First-principles data

| Compound | Space group | Case | Functional | Remark | Result |
|---|---|---|---|---|---|
| B adatom on free-standing monolayer 2H-MoS₂ | - | - | rev-vdW-DF2 | such values missed their lab check | ε(+/2+) − E_v -0.59 eV; E_c − ε(+/2+) 2.32 eV; (+2/+1) transition level referenced to vacuum -6.75 eV |
| 4H-SiC | P6₃mc, #186 | silicon monovacancy (V_Si), on the quasi-cubic site of Si, net spin 2 μB at charge -2 and 1 μB at charge -3 | HISS | this method missed its lab check | ε(3-/2-) − E_v 3.06 eV; E_c − ε(3-/2-) 0.62 eV |
| α-Ga₂O₃ | R3̄c, #167 | copper-on-gallium substitution (Cu_Ga) | r²SCAN with HSE06 band edges | less sure for a partly filled d or f shell; the host's gap may be too narrow; this method missed its lab check | ε(0/+) − E_v 0.95 eV; E_c − ε(0/+) 3.68 eV; ε(-/0) − E_v 2.77 eV; E_c − ε(-/0) 1.87 eV |
| monoclinic HfO₂ | - | molybdenum interstitial defect (Moᵢ), net spin 0 μB at charge +6 and 1 μB at charge +5 | DD-r²SCAN | an unsure charge correction; the host itself traps this carrier about as well | ε(5+/6+) − E_v 0.60 eV; E_c − ε(5+/6+) 5.98 eV |
| beta-Si₃N₄ | P6₃/m, #176 | antimony-on-nitrogen substitution (Sb_N), on the N site with 3 Si neighbours at a mean 1.74 Å, net spin 0 μB at charge +2 and 1 μB at charge +1, in a metastable form at charge +2 | r2SCAN | it has rearranged away from the named sites; one charge is never the lowest (negative U); this method missed its lab check | ε(+/2+) − E_v 1.33 eV; E_c − ε(+/2+) 3.65 eV |
| ZB InP | - | vacancy–vacancy complex (V_In–V_P), in its lowest form at each charge | DD-r²SCAN | - | ε(2-/0) − E_v 0.88 eV; ∂(ε(0/-2) − E_VBM)/∂P -90 meV/GPa; ∂(E_CBM − ε(0/-2))/∂P 177 meV/GPa |
| 2H-MoSe2 | P63/mmc | Na on Mo's site | DD-RSH-CAM | - | ε(-/0) − E_v 0.33 eV; E_c − ε(-/0) 1.06 eV; ε(2-/-) − E_v 0.88 eV; E_c − ε(2-/-) 0.51 eV |
| zinc-blende GaSb | F-43m | Ru on Ga's site | G0W0@r²SCAN + r²SCAN+rVV10 relaxation energies | an unsure finite-size correction; spin-orbit coupling matters here, and is left out; less sure for a partly filled d or f shell; not converged with the cell's size; not checked against measurements | ε(0/+) − E_v 0.36 eV |